* gaseous Fe(NO), name: nitrosyliron: binary-encounter-Bethe (BEB) theory on G0W0 levels//ωB97X-D3(BJ) (remark: not checked against measurements; a ground state's spin is unsure; spin-contaminated) electron-impact total ionization cross section (TICS) at 8 eV 0.103 Å², electron-impact total ionization cross section (TICS) at 10 eV 0.579 Å², electron-impact total ionization cross section (TICS) at 12 eV 1.13 Å², electron-impact total ionization cross section (TICS) at 15 eV 1.95 Å², electron-impact total ionization cross section (TICS) at 20 eV 3.29 Å², electron-impact total ionization cross section (TICS) at 30 eV 5.20 Å²
* cubic Y2O3, point defect O_i, μ_tot(q = 0) = 0 μB, μ_tot(q = -1) = 1 μB, q = 0 in a metastable atomic configuration: DD-r2SCAN (remark: a lower electronic state was found; one charge is never the lowest (negative U); one vibration describes it poorly; such values missed their lab check) HR factor, q = 0, starting at the q = -1 geometry 69, effective vibrational energy ħΩ of the charge 0 state along the 0/-1 configuration coordinate 45 meV, effective vibrational energy ħΩ of the charge -1 state along the 0/-1 configuration coordinate 33 meV
* ordered Mg0.5Zn0.5Se (P-4m2, No. 115), point defect Cl_i, atomically ordered alloy: DD-RSH-CAM (remark: the guest may have taken a host atom's site) nearest-neighbor Cl-Mg distance (charge state +2) 2.41 Å, nearest-neighbor Cl-Mg distance (charge state +1) 2.46 Å
* α-cristobalite SiO2(101) with 4.9 single silanols per nm², band of the O-H stretch of OH bonded to Si (one mode per cell) at the reacting site after the step O-HfI3* + NH3 → O-HfI2(NH2)* + HI (earlier: HfI4 binds at O-H and loses I as HI), 1.6 nm² cell: rev-vdW-DF2 (remark: the product may have lower forms) average length of the bonds undergoing the stretching vibration 0.972 Å
* amorphous indium gallium zinc oxide with an atomic ratio of In:Ga:Zn = 4:1:1, O atom (neighbours In at 2.08 Å (which has 6 O), In at 2.08 Å (6 O), In at 2.13 Å (5 O)), defect-free, melt-quenched sample 5, broadened by 1 eV, energy scale aligned to the experimental peak of ZnO: r2SCAN with a full core hole (remark: such values missed their lab check; a learned potential made the glass) rising-edge energy at 0.25 Mb in the O K-edge absorption spectrum 531.48 eV, center of gravity of the O K-edge absorption from 528 to 548 eV 537.88 eV, 1st peak energy in O K-XANES (of 2 peaks) 533.2 eV, photon energy of O K-edge absorption peak 2 of 2 538.5 eV
* amorphous indium gallium zinc oxide with an atomic ratio of In:Ga:Zn = 2:3:1, O atom (neighbours Ga at 1.84 Å (which has 5 O), Ga at 1.86 Å (5 O), Zn at 1.94 Å (5 O)), defect-free, melt-quenched sample 1, broadened by 1 eV, energy scale aligned to the experimental peak of ZnO: LAK with a full core hole on r2SCAN geometries (remark: such values missed their lab check; a learned potential made the glass) rising-edge energy at 0.25 Mb in the O K-edge absorption spectrum 532.43 eV, center of gravity of the O K-edge absorption from 528 to 548 eV 538.96 eV, 1st peak energy in O K-XANES (of 4 peaks) 534.7 eV, photon energy of O K-edge absorption peak 2 of 4 536.7 eV, O K-edge absorption peak energy (3rd of 4 peaks) 540.8 eV, oxygen K-edge absorption peak energy (4th of 4 peaks) 543.8 eV
* N diffusion along the coincidence interface of Ru(0001) with Ti(0001), 16:13 surface cells in registry, relative rotation 13.9°, titanium strained by 2.2% and 2.2%: DFT (PBEsol) (remark: the same calculation in r2SCAN missed its lab check; an idealized interface; the defect probably lies lower away from the interface) nitrogen interstitial migration energy in the [2-1-10] direction 0.39 eV, nitrogen interstitial migration energy in the [01-10] direction 0.39 eV
* m-HfO2, O_i–Zr_Hf pair, charge +1, spin 1/2, about C1 symmetry, nucleus: O with 1 O at 1.37 Å, 1 Zr at 2.18 Å and 2 Hf at 2.58 to 2.78 Å, part of the defect and with the most spin: PBEsol on HSE06 geometries (remark: this charge is never the stable one; the sign means little, as η is near 1) eQV_zz/h at the ¹⁷O nucleus 12.5 MHz
* atomic H adsorbed on Al/Ir-terminated IrAl(110) precovered with 5.9 Al(CH3) per nm², 1.02 nm² cell: rev-vdW-DF2 minimum adsorbate–surface H–Ir distance 1.64 Å
* gaseous AlMe(Me-amd), name: (N,N'-dimethylacetamidinato)(methyl)aluminium: G0W0@ωB97X-D3(BJ)//ωB97X-D3(BJ) (remark: not checked against measurements) binding energy of occupied level 7 counted down from the HOMO, degenerate levels counted once 12.4 eV, binding energy of occupied level 8 counted down from the HOMO, degenerate levels counted once 13.1 eV, binding energy of occupied level 9 counted down from the HOMO, degenerate levels counted once 14.0 eV, binding energy of occupied level 10 counted down from the HOMO, degenerate levels counted once 14.4 eV, binding energy of occupied level 11 counted down from the HOMO, degenerate levels counted once 14.7 eV, binding energy of occupied level 12 counted down from the HOMO, degenerate levels counted once 15.0 eV
* NH2/H-terminated GaN(10-10) (one NH2 on each top-layer Ga, one H on each top-layer N), O atom (bonded to N of the surface) of reacted O3 (split into H2NO (with NH2 from the slab, with no bond to the surface) and O2 (on Ga)), surface coverage 1.01 nm⁻²: r2SCAN on r2SCAN+rVV10 geometries (remark: other products may be lower; less sure, as electrons probably drifted into a level that the hole pulls down) final-state Bader charge of O, including the core-hole charge -0.29 e, screening electrons gained by the adsorbate with the core hole (Bader count, which overstates charge transfer) 0.65
* perovskite SrHfO3:Zn (1 Zn_Sr per 8 f.u.), relaxed to zero stress, space group Pm, pseudocubic lattice a ≤ b ≤ c: DFT (PBEsol) (remark: the same calculation in PBEsol on the r2SCAN+rVV10 structure missed its lab check) optical relative permittivity parallel to a 4.52, high-frequency relative permittivity ε∞ in the b direction 4.44, optical permittivity ε∞ along c 4.42
* bare (110)-oriented molybdenum surface, F atom (bonded to C; one of 3 alike) of intact adsorbed hexafluorobutadiene, surface coverage 0.89 nm⁻²: r2SCAN ΔSCF on r2SCAN+rVV10 geometries (remark: not checked against measurements; at best metastable, as a reacted form is lower) ΔEB(F 1s) + Φ(adsorbate-free surface), relative to the average over 3 F bonded to C in gaseous C4F6 -3.78 eV, initial-state part of the F 1s shift (relative to F bonded to C in gaseous C4F6, a mean over 3 such atoms, after adding the adsorbate-free surface's work function) -1.13 eV, final-state (screening) part of the F 1s shift (relative to F bonded to C in gaseous C4F6, a mean over 3 such atoms, after adding the adsorbate-free surface's work function) -2.65 eV
* pre-reaction complex for the gas-phase abstraction reaction Al(CH3)3 + O → Al(CH2)(CH3)2 + OH, triplet state: ωB97X-D3(BJ) distance between the C and H atoms whose bond is broken in the reaction 1.09 Å, Mayer bond order of the C–H bond broken in the reaction 0.95, O–H separation for the bond created by the reaction 3.10 Å, Mayer bond order of the O–H bond formed in the reaction 0.00
* rutile GeO2, point defect Zn_Ge, charge -1, spin 1/2, about D2h symmetry, nucleus: O with 2 Ge at 1.80 Å and 1 Zn at 2.02 Å, 2.02 Å from the atom with the most spin, mean of 2 alike: r2SCAN on HSE06 geometries eQV_zz/h at the ¹⁷O nucleus 6.87 MHz, net unpaired spin inside the atomic Voronoi polyhedron -0.003 electrons
* the gas-phase silylation ScCl3 + Si2Cl6 → Sc(SiCl3)Cl2 + SiCl4: PW6B95-D3(BJ)//ωB97X-D3(BJ) (remark: not checked against measurements; the saddle lies below the separated products) ΔH‡ (298 K, singlet path, vs. separated reactants) 49.6 kJ mol⁻¹
* gaseous HfMe3, name: trimethylhafnium: G0W0@ωB97X-D3(BJ)//ωB97X-D3(BJ) (remark: not checked against measurements) binding energy of occupied level 7 counted down from the HOMO, degenerate levels counted once 39.6 eV
* Cl-terminated Ge(100)-(2×1) (one Cl per dimer atom), etch step (*Ge)2GeCl2 + HF(g) → (*Ge)GeCl2F + *GeH (HF breaking the Ge-Ge back bond; once the site has reacted with 1 Cl2), 1.28 nm² supercell: HSE06-D3(BJ)//r2SCAN+rVV10 with a ωB97M-V cluster correction (remark: r2SCAN+rVV10 missed its lab check on barriers; includes the strain of a crowded layer) reaction barrier measured from the adsorbed initial state 1.38 eV, relative TS energy (separated reactants = 0) 1.06 eV, reverse activation energy 1.85 eV, overall Ea (max. rise from any state to a later state) 1.38 eV
* a-Hf0.5Zr0.5O2 on a-SiO2, O atom (bonded to 2 Zr at 2.05 to 2.15 Å and 1 Hf at 2.21 Å; 1.5 Å from the defect's centre; 3.2 Å into the amorphous Hf0.5Zr0.5O2 from the interface) at an O vacancy (charge +2; 2.7 Å into the amorphous Hf0.5Zr0.5O2 from the interface) in a stack: PBEsol ΔSCF on HSE06 geometries (remark: atoms' shifts narrowly missed their lab check; one small model of the interface; includes a wider rearrangement of the stack; atoms move off their sites) O 1s chemical shift from the average binding energy in the bulk-like region of the amorphous Hf0.5Zr0.5O2 in the absence of the defect 0.39 eV, oxygen 1s chemical shift excluding final-state screening, referred to the average photoemission line inside the amorphous Hf0.5Zr0.5O2 film without the defect 0.45 eV, O 1s final-state shift, referenced to the mean peak position in the interior of the pristine amorphous Hf0.5Zr0.5O2 -0.06 eV
* amorphous InGaZnO4 with 6.9 OH per nm², band of the Ga-O stretch of O bonded to Ga and Si (one mode per cell) at the reacting site before the step O-H* + O-SiH2(NHtBu)* → (O)2SiH2* + tBuNH2 (earlier: SiH2(NHtBu)2 binds at O-H and loses NHtBu as tBuNH2), 1.2 nm² cell: rev-vdW-DF2 (remark: such values missed their lab check in r2SCAN+rVV10; one small patch, and a learned potential made the glass) harmonic frequency 516 cm^-1
* gas-phase dissociative ionization e⁻ + P(SMe)3 → P(SMe)2 + SMe⁺ (rearranged) + 2 e⁻: r2SCAN-D4//ωB97X-D3(BJ) (remark: not checked against measurements) minimum energy thermochemically required for the reaction at 0 K 10.45 eV
* Ge at the Σ5 (001) twist grain boundary in fcc Ir, one solute atom per 0.74 nm²: r2SCAN meta-GGA (remark: only its sign was checked against measurements) change in ideal work of separation per segregant atom, Rice-Wang thermodynamic model, segregant remaining at its as-fractured site (negative if embrittling) -1.24 eV, work of separation with solute minus that without, per area (solute not moved to another surface site after cleavage) -0.27 J/m^2
* monoclinic (P21/c) ZrO2 with N on 3.12% of the anion sites and H on 3.12% of the anion sites, stress-free, Zr32O60N2H2 cell: r2SCAN meta-GGA (remark: not checked against measurements) E − E_Pca2_1 -61.6 meV per formula unit
* Mo/Si-terminated tetragonal MoSi2(110) with one Si atom 4.5 Å below the surface replaced by In: BEEF-vdW on rescaled rev-vdW-DF2 geometries (remark: the same calculation in rev-vdW-DF2 missed its lab check on pure metals) E_subst for In replacing Si, with μ(In) = E(InH3, gas) − (3/2)E(H2, gas) and μ(Si) = E(solid Si) per atom 0.53 eV